Simulation summary

orthorhombic AsGaIn$_2$Sb$_2$ (space group Imm2, No. 44)
functional: PET-MAD-S 1.6 (machine-learned potential)
G$_H$: 24.75 GPa
E$_{Hill}$: 63.27 GPa
Hill-averaged Poisson ratio: 0.278
empirically predicted hardness H$_V$: 3.737 GPa
aggregate compressional wave velocity V$_P$: 3.794 km/s
transverse acoustic velocity v$_T$ in polycrystalline form: 2.103 km/s

monoclinic Al$_2$AsGaN$_2$ (space group P2$_1$, No. 4)
functional: DFT (r2SCAN)
G$_H$: 82.52 GPa
E$_{Hill}$: 208.2 GPa
Hill-averaged Poisson ratio: 0.262
empirically predicted hardness H$_V$: 12.46 GPa
aggregate compressional wave velocity V$_P$: 7.496 km/s

tetragonal BGa$_4$P$_5$ (space group I$\bar{4}$, No. 82)
functional: GFN1-xTB (tight binding)
G$_H$: 44.45 GPa
E$_{Hill}$: 111.5 GPa
elastic tensor component C$_{11}$: 126.1 GPa
elastic tensor component C$_{12}$: 44.59 GPa
elastic tensor component C$_{13}$: 53.96 GPa
elastic tensor component C$_{33}$: 121.4 GPa

monoclinic barium thallium indium arsenide (Ba$_4$Tl$_3$InAs$_4$) (space group Cm, No. 8)
functional: PET-OMat-S (machine-learned potential)
G$_H$: 16.89 GPa
E$_{Hill}$: 42.53 GPa
Hill-averaged Poisson ratio: 0.259
aggregate compressional wave velocity V$_P$: 2.888 km/s
transverse acoustic velocity v$_T$ in polycrystalline form: 1.646 km/s
elastic-constant Debye temperature T$_D$: 166.5 K